First-principles data

r2SCAN shifted to the HSE06 gap gives TlScCr<sub>2</sub>O<sub>8</sub> (P-3m1) an onset of direct absorption at 1 per μm of 3.91 eV, a calculated onset above band gap of 0.20 eV, an onset of direct absorption at 10 per μm of 4.00 eV, a direct absorption at 589 nm of 0.00 per μm and an efficiency of an ideal solar cell 0.5 μm thick by direct absorption of 0.1 %.
r2SCAN+rVV10 shifted to the HSE06 gap predicts that C<sub>4</sub>H<sub>10</sub>SeSn (P2<sub>1</sub>/c) has an onset of direct absorption at 1 per μm of 4.14 eV, a calculated onset above band gap of 0.03 eV, an onset of direct absorption at 10 per μm of 5.97 eV, a direct absorption at 589 nm of 0.00 per μm and an efficiency of an ideal solar cell 0.5 μm thick by direct absorption of 0.0 %.
r2SCAN+rVV10 shifted to the HSE06 gap predicts that C<sub>10</sub>H<sub>16</sub>Cl<sub>4</sub>Se (C2/c) has an onset of direct absorption at 1 per μm of 4.73 eV, a calculated onset above band gap of 0.02 eV, an onset of direct absorption at 10 per μm of 4.77 eV, a direct absorption at 589 nm of 0.00 per μm and an efficiency of an ideal solar cell 0.5 μm thick by direct absorption of 0.0 %.
r2SCAN shifted to the HSE06 gap predicts that Na<sub>2</sub>LaPuO<sub>6</sub> (P2<sub>1</sub>/c) has an onset of direct absorption at 1 per μm of 3.42 eV, a calculated onset above band gap of 0.10 eV, an onset of direct absorption at 10 per μm of 3.51 eV, a direct absorption at 589 nm of 0.00 per μm and an efficiency of an ideal solar cell 0.5 μm thick by direct absorption of 1.6 %.
r2SCAN shifted to the HSE06 gap gives FrCaAlF6 (Imma) an onset of direct absorption at 1 per μm of 8.88 eV, a calculated onset above band gap of 0.12 eV, an onset of direct absorption at 10 per μm of 9.85 eV, a direct absorption at 589 nm of 0.00 per μm and an efficiency of an ideal solar cell 0.5 μm thick by direct absorption of 0.0 %.
r2SCAN shifted to the HSE06 gap + spin-orbit coupling predicts that KPbLaBr<sub>6</sub> (P-31c) has an onset of direct absorption at 1 per μm of 4.85 eV, a calculated onset above band gap of 0.07 eV, an onset of direct absorption at 10 per μm of 4.85 eV, a direct absorption at 589 nm of 0.00 per μm and an efficiency of an ideal solar cell 0.5 μm thick by direct absorption of 0.0 %.
r2SCAN+U shifted to the HSE06 gap gives Na<sub>2</sub>CoGeO<sub>4</sub> (Pmn2<sub>1</sub>) an onset of direct absorption at 1 per μm of 4.11 eV, a calculated onset above band gap of 0.91 eV, an onset of direct absorption at 10 per μm of 4.83 eV, a direct absorption at 589 nm of 0.00 per μm and an efficiency of an ideal solar cell 0.5 μm thick by direct absorption of 0.1 %.
r2SCAN+rVV10 shifted to the HSE06 gap gives KScCl<sub>4</sub> (Pbcn) an onset of direct absorption at 1 per μm of 5.64 eV, a calculated onset above band gap of 0.10 eV, an onset of direct absorption at 10 per μm of 5.71 eV, a direct absorption at 589 nm of 0.00 per μm and an efficiency of an ideal solar cell 0.5 μm thick by direct absorption of 0.0 %.
r2SCAN shifted to the HSE06 gap predicts that CsPaF<sub>6</sub> (R-3) has an onset of direct absorption at 1 per μm of 6.98 eV, a calculated onset above band gap of 0.25 eV, an onset of direct absorption at 10 per μm of 7.88 eV, a direct absorption at 589 nm of 0.00 per μm and an efficiency of an ideal solar cell 0.5 μm thick by direct absorption of 0.0 %.
r2SCAN+rVV10 shifted to the HSE06 gap gives Si<sub>2</sub>C<sub>3</sub>H<sub>6</sub>Cl<sub>4</sub> (P-1) an onset of direct absorption at 1 per μm of 6.82 eV, a calculated onset above band gap of 0.25 eV, an onset of direct absorption at 10 per μm of 7.70 eV, a direct absorption at 589 nm of 0.00 per μm and an efficiency of an ideal solar cell 0.5 μm thick by direct absorption of 0.0 %.
r2SCAN shifted to the HSE06 gap predicts that chopinite Mg3(PO4)2 (P21/c) has an onset of direct absorption at 1 per μm of 8.25 eV, a calculated onset above band gap of 0.95 eV, an onset of direct absorption at 10 per μm of 8.94 eV, a direct absorption at 589 nm of 0.00 per μm and an efficiency of an ideal solar cell 0.5 μm thick by direct absorption of 0.0 %.
r2SCAN shifted to the HSE06 gap predicts that Aurivillius-phase strontium bismuth tantalum oxide (Cmc2<sub>1</sub>) has an onset of direct absorption at 1 per μm of 4.49 eV, a calculated onset above band gap of 0.72 eV, an onset of direct absorption at 10 per μm of 5.06 eV, a direct absorption at 589 nm of 0.00 per μm and an efficiency of an ideal solar cell 0.5 μm thick by direct absorption of 0.0 %.
r2SCAN+rVV10 shifted to the HSE06 gap gives C6H4Br2S3 (P21/c) an onset of direct absorption at 1 per μm of 3.87 eV, a calculated onset above band gap of 0.06 eV, an onset of direct absorption at 10 per μm of 3.93 eV, a direct absorption at 589 nm of 0.00 per μm and an efficiency of an ideal solar cell 0.5 μm thick by direct absorption of 0.1 %.
r2SCAN+rVV10 shifted to the HSE06 gap gives Rb2KYBr6 (P21/c) an onset of direct absorption at 1 per μm of 5.89 eV, a calculated onset above band gap of 0.05 eV, an onset of direct absorption at 10 per μm of 5.98 eV, a direct absorption at 589 nm of 0.00 per μm and an efficiency of an ideal solar cell 0.5 μm thick by direct absorption of 0.0 %.
r2SCAN+U shifted to the HSE06 gap predicts that Co2P2O7 (P-1) has an onset of direct absorption at 1 per μm of 4.99 eV, a calculated onset above band gap of 0.12 eV, an onset of direct absorption at 10 per μm of 6.28 eV, a direct absorption at 589 nm of 0.00 per μm and an efficiency of an ideal solar cell 0.5 μm thick by direct absorption of 0.0 %.
r2SCAN+rVV10 shifted to the HSE06 gap predicts that CaPb2Cl6 (P42/mnm) has an onset of direct absorption at 1 per μm of 4.93 eV, a calculated onset above band gap of 0.28 eV, an onset of direct absorption at 10 per μm of 5.09 eV, a direct absorption at 589 nm of 0.00 per μm and an efficiency of an ideal solar cell 0.5 μm thick by direct absorption of 0.0 %.
r2SCAN shifted to the HSE06 gap gives Sr<sub>3</sub>Gd<sub>4</sub>O<sub>9</sub> (R3) an onset of direct absorption at 1 per μm of 4.91 eV, a calculated onset above band gap of 0.16 eV, an onset of direct absorption at 10 per μm of 5.79 eV, a direct absorption at 589 nm of 0.00 per μm and an efficiency of an ideal solar cell 0.5 μm thick by direct absorption of 0.0 %.
r2SCAN+rVV10 shifted to the HSE06 gap predicts that LaGd<sub>3</sub>O<sub>4</sub>Br<sub>4</sub> (Amm2) has an onset of direct absorption at 1 per μm of 5.74 eV, a calculated onset above band gap of 0.19 eV, an onset of direct absorption at 10 per μm of 6.03 eV, a direct absorption at 589 nm of 0.00 per μm and an efficiency of an ideal solar cell 0.5 μm thick by direct absorption of 0.0 %.
r2SCAN shifted to the HSE06 gap gives Na<sub>3</sub>Li(NO<sub>3</sub>)<sub>4</sub> (R32) an onset of direct absorption at 1 per μm of 6.06 eV, a calculated onset above band gap of 1.05 eV, an onset of direct absorption at 10 per μm of 6.15 eV, a direct absorption at 589 nm of 0.00 per μm and an efficiency of an ideal solar cell 0.5 μm thick by direct absorption of 0.0 %.
r2SCAN+U shifted to the HSE06 gap predicts that KSrCeCl<sub>6</sub> (P-31c) has an onset of direct absorption at 1 per μm of 6.35 eV, a calculated onset above band gap of 1.48 eV, an onset of direct absorption at 10 per μm of 7.96 eV, a direct absorption at 589 nm of 0.00 per μm and an efficiency of an ideal solar cell 0.5 μm thick by direct absorption of 0.0 %.
r2SCAN+rVV10 shifted to the HSE06 gap predicts that C<sub>8</sub>H<sub>7</sub>NO<sub>3</sub>S (P2<sub>1</sub>/m) has an onset of direct absorption at 1 per μm of 4.62 eV, a calculated onset above band gap of 0.04 eV, an onset of direct absorption at 10 per μm of 4.88 eV, a direct absorption at 589 nm of 0.00 per μm and an efficiency of an ideal solar cell 0.5 μm thick by direct absorption of 0.0 %.
r2SCAN+rVV10 shifted to the HSE06 gap predicts that C<sub>24</sub>H<sub>44</sub>N<sub>2</sub>O<sub>4</sub> (P-1) has an onset of direct absorption at 1 per μm of 4.79 eV, a calculated onset above band gap of 0.02 eV, an onset of direct absorption at 10 per μm of 5.59 eV, a direct absorption at 589 nm of 0.00 per μm and an efficiency of an ideal solar cell 0.5 μm thick by direct absorption of 0.0 %.
r2SCAN+rVV10 shifted to the HSE06 gap predicts that C<sub>8</sub>H<sub>8</sub>Br<sub>2</sub>CoN<sub>2</sub>S<sub>2</sub> (C2/c) has an onset of direct absorption at 1 per μm of 2.97 eV, a calculated onset above band gap of 0.03 eV, an onset of direct absorption at 10 per μm of 2.99 eV, a direct absorption at 589 nm of 0.00 per μm and an efficiency of an ideal solar cell 0.5 μm thick by direct absorption of 4.1 %.
r2SCAN shifted to the HSE06 gap predicts that KAl(BH<sub>4</sub>)<sub>4</sub> (Fddd) has an onset of direct absorption at 1 per μm of 8.20 eV, a calculated onset above band gap of 0.24 eV, an onset of direct absorption at 10 per μm of 8.54 eV, a direct absorption at 589 nm of 0.00 per μm and an efficiency of an ideal solar cell 0.5 μm thick by direct absorption of 0.0 %.